| crystal | space group | system | functional | nearest-neighbor Sc-N distance (charge state +2) [angstrom] | displacement of Sc from the lattice site in charge state +2 [angstrom] | nearest-neighbor Sc-N distance (charge state 0) [angstrom] | displacement of Sc from the lattice site in charge state 0 [angstrom] | nearest-neighbor Sc-N distance (charge state -1) [angstrom] | displacement of Sc from the lattice site in charge state -1 [angstrom] |
|---|---|---|---|---|---|---|---|---|---|
| Al7BN8 | Cm | Sc on Al's site, an ordered alloy, on the 4b site with 4 N neighbours at a mean 1.90 Å | DFT (r2SCAN) | 2.01 | 0.61 | 2.01 | 0.09 | 2.07 | 0.16 |